First-principles data

crystal, space group, system, theory, remark, result
TcMoTi(130), "Cmcm, orthorhombic", -, r²SCAN+rVV10, -, E_vac − E_F 3.92 eV
HfSmF₇, "P2₁/c, monoclinic", -, G0W0 from r²SCAN, 4f levels left out, smallest direct quasiparticle gap from G0W0 on top of r2SCAN 11.80 eV; difference between the direct and fundamental band gaps (G0W0 from r2SCAN) 0.00 eV
Pt₄CaSi₂(001), "Pnma, orthorhombic", -, DFT (r2SCAN), -, E_vac − E_F 3.78 eV
In₂CdGeAs₄, "I-4, tetragonal", -, r²SCAN+rVV10, -, magnetic moment 0.00 Bohr magnetons per atom
Ge₃SiO₈, "P3₂21, trigonal", interstitial silver, "the study of a defect (r²SCAN, against HSE06's band edges)", -, "defect formation enthalpy at mid-gap E_F under the growth conditions most favourable to the defect 1.16 eV; formation energy of the interstitial with the Fermi level at midgap, referenced to the pure element 1.16 eV"
InCuHo, "P-62m, hexagonal", -, DFT (r2SCAN), -, mean atomic volume 20.5 Å^3/atom
AlZn₃Hf₂, "R-3m, rhombohedral", -, DFT (r2SCAN), -, formation enthalpy -0.36 eV per atom
Bi₈AlGa₇, "F-43m, cubic", -, DFT (PBEsol), -, mean atomic volume 31.8 Å^3/atom
Sn₂U, "Cmmm, orthorhombic", -, DFT (r2SCAN), -, shear modulus 41 GPa; tensile modulus 102 GPa
TiLi₂Br₆, "R-3, rhombohedral", -, HSE06+D3, -, formation enthalpy -1.47 eV per atom
Te₂SeO₇, "Pmn2₁, orthorhombic", -, "the study of doping limits (r²SCAN+rVV10, against HSE06's band edges)", -, depth of the n-type pinning level below the bottom of the conduction band 2.10 eV; p-type pinning energy relative to the VBM 0.91 eV
Zn3O(SO4)2, P21/m, (10-2) surface, DFT (r2SCAN), -, surface formation energy 0.56 J/m^2
In₂Pd₃P, "Cmcm, orthorhombic", -, DFT (r2SCAN), -, volumetric mass density 8.96 g/cm³; energy above the convex hull of competing phases 23 meV atom⁻¹; cohesive energy 3.95 eV per atom; density of states at the Fermi level 0.37 per eV per atom
antiperovskite InNd₃N, -, -, DFT (r2SCAN), -, shear modulus 57 GPa; tensile modulus 138 GPa
Ga₂La, "P6/mmm, hexagonal", -, r²SCAN+rVV10, -, volumetric mass density 6.52 g/cm³; energy above the convex hull of competing phases -71 meV atom⁻¹; cohesive energy 4.26 eV per atom; density of states at the Fermi level 0.45 per eV per atom
Pd₇Se₄, "P2₁2₁2, orthorhombic", "face: (0 0 1), rich: Se", DFT (r2SCAN), -, surface formation energy of the most stable termination of the (001) facet at the upper limit of the selenium chemical potential 0.75 J/m^2; WF of the (001) termination with the lowest surface energy at the Se-rich chemical potential limit 5.22 eV